Calculations on a neutral vacancy on the O sublattice (next to 2 Hf and 1 Zr) in SnZrHf2O8 (No. 47) (calculated in a cell of 24 atoms) with r2SCAN+rVV10 yield a total spin magnetic moment of the cell of 0.074 Bohr magnetons and a maximum local spin moment of 0.009 Bohr magnetons. With PBE+D3(BJ), we obtain for neutral interstitial N in Si4N4SeO (No. 8) (calculated in a cell of 30 atoms) a total spin magnetic moment of the cell of 1 Bohr magnetons and a maximum local spin moment of 0.801 Bohr magnetons. With DFT-PBEsol, we obtain for P substituting for O (next to 1 Ga and 3 In) in InGaZnO4 (R3m) (1 in 16) a total spin magnetic moment of the cell of 0.999 Bohr magnetons and a maximum local spin moment of 0.438 Bohr magnetons. With DFT-r2SCAN, we obtain for a neutral Y vacancy (site 2 of 2) in Y2TaNbO8 (C2) (24-atom cell) a total spin magnetic moment of the cell of 3 Bohr magnetons and a maximum local spin moment of 0.557 Bohr magnetons. With WC, we obtain for a Bi dopant on a Se site in Zn4S3Se (No. 25) (1 of 4 replaced) (remark: doubtful: the moment doesn't fit the electron count, so bands are partly filled on this k-mesh) a total spin magnetic moment of the cell of 0.776 Bohr magnetons and a maximum local spin moment of 0.340 Bohr magnetons. With DFT-PBE, we obtain for Ga substituting for Hf in GeHfO4 (F-43m) (1 in 4) a total spin magnetic moment of the cell of 1 Bohr magnetons and a maximum local spin moment of 0.244 Bohr magnetons. With DFT-PBE, we obtain for N substituting for O in Al2O3 (R-3) (1 in 24) a total spin magnetic moment of the cell of 0.999 Bohr magnetons and a maximum local spin moment of 0.498 Bohr magnetons. With PBE+D3(BJ)-ATM, we obtain for a Sb dopant on a Te site (site 3 of 3) in La4S3Te3 (No. 8) (1 of 9 replaced) a total spin magnetic moment of the cell of 1 Bohr magnetons and a maximum local spin moment of 0.361 Bohr magnetons. Calculations on a Te dopant on a Br site (next to 3 Pb) in SnPb2Br2I4 (No. 156) (1 of 8 replaced) with PBE+D3 yield a total spin magnetic moment of the cell of 0.949 Bohr magnetons and a maximum local spin moment of 0.533 Bohr magnetons. With DFT-HSE06, we obtain for As substituting for Se in CdZnSeTe (Pmm2) (1 in 8) (remark: doubtful) a total spin magnetic moment of the cell of 1 Bohr magnetons. With DFT-PBE, we obtain for a neutral vacancy on the N sublattice (next to 1 Al and 4 Sc) in Al2ScN3 (No. 164) (calculated in a cell of 36 atoms) (remark: doubtful: the moment doesn't fit the electron count, so bands are partly filled on this k-mesh) a total spin magnetic moment of the cell of 0.749 Bohr magnetons and a maximum local spin moment of 0.090 Bohr magnetons. Calculations on a neutral vacancy on the La sublattice (site 2 of 2) in WHfLa2O8 (No. 7) (calculated in a cell of 24 atoms) with DFT-r2SCAN yield a total spin magnetic moment of the cell of 3 Bohr magnetons and a maximum local spin moment of 0.407 Bohr magnetons.